Simulation summary

| formula | symmetry | system | theory | result |
|---|---|---|---|---|
| Ag6AsPS6 | R3 | under 0.5 GPa pressure | optB88-vdW | computed lowest direct bandgap 1.644 eV |
| Mo2O2ICl7 | P1 | +0.75% biaxial strain parallel to (100) | TPSSh | computed lowest direct bandgap 1.206 eV |
| ScInGaAlS6 | R3 | - | HSE06 | computed lowest direct bandgap 2.459 eV |
| Ga2TeSe2 | P1 | -2.4% biaxial strain parallel to (001) | PBEsol | computed lowest direct bandgap 1.017 eV |
| PbTi3O7 | P21/m | uniaxial strain ε = +1.5% along [010] | LDA | computed lowest direct bandgap 2.352 eV |
| Cd5BeSSe5 | P3m1 | - | HSE06 | computed lowest direct bandgap 1.669 eV; 50th-percentile optical transition energy 6.183 eV |
| C14H8Se2 | P21/c | in the C14H8S2 lattice | HSE06+D3(BJ) | computed lowest direct bandgap 3.034 eV; G_VRH 6.52 GPa; Young's modulus E in the Hill approximation 17.21 GPa; Hill-averaged Poisson ratio 0.319 |
| B8N2AsP3Sb2 | C2 | - | HSE06 | computed lowest direct bandgap 2.003 eV; 50th-percentile optical transition energy 6.108 eV |